Calculated properties

According to PET-MAD-S 1.6 (machine-learned potential), hexagonal Ru₅Cu [P-62m] has a minimum optical phonon frequency ω_min at the Γ point (imaginary modes negative) of 163.6 cm-1.